- TiNiGePb [Pmn21, #31]: optB88-vdW heat of formation -0.18 eV per atom
- ordered PbS0.5Te0.5 [P3m1, #156]: PBEsol heat of formation -0.39 eV per atom
- ordered SnS1.25Se0.75 [P3m1, #156]: PET-OMat-S+D3(BJ) (machine-learned potential) heat of formation -0.47 eV per atom
- Hg4SSe3 [Cm]: PBEsol heat of formation -0.22 eV per atom
- AuCu5Sn4Bi2 [Cm]: PBEsol heat of formation -0.03 eV per atom
- germanium difluoride (GeF2) [P42/mnm, #136]: PET-MAD-S 1.6 (machine-learned potential) (remark: doubtful: it includes the strain energy of another functional's geometry) heat of formation -1.96 eV per atom; vs expt.: GeF2 (P212121): formation enthalpy = -2.274 eV/atom (single crystal, 298 K, fluorine bomb calorimetry)
- W2F5 [Imma, #74]: PBEsol (remark: doubtful: it includes the strain energy of another functional's geometry) heat of formation -1.29 eV per atom
- TaAl12 [Im-3, #204]: PET-OMat-S (machine-learned potential) heat of formation -0.07 eV per atom
- Mo3CrS4Se4 [P3m1, #156]: rVV10 heat of formation -0.71 eV per atom
- SrNbO2S [P4/mmm, #123]: PBE (remark: doubtful: it includes the strain energy of another functional's geometry) heat of formation -2.25 eV per atom
- Ru3Ni2 [P-3m1, #164]: PBE heat of formation 0.56 eV per atom
- CaSrNb2O6 [P4/mmm]: PBE+rVV10L (remark: doubtful: it includes the strain energy of another functional's geometry) heat of formation -2.88 eV per atom
- NbZrC2 [P3m1, #156]: PBEsol heat of formation -0.23 eV per atom
- zinc selenide (ZnSe) [P63/mmc, #194]: LDA (remark: doubtful: it includes the strain energy of another functional's geometry) heat of formation -0.38 eV per atom; vs expt.: ZnSe (F-43m): formation enthalpy = -163 kJ/mol, or -0.8447 eV/atom (298 K)
- MnFe2PdNi8 [P4mm, #99]: WC (remark: doubtful: it includes the strain energy of another functional's geometry) heat of formation -0.07 eV per atom
- PdPtNi6Si8 [Pm]: vdW-DF-cx (remark: doubtful: it includes the strain energy of another functional's geometry) heat of formation -0.53 eV per atom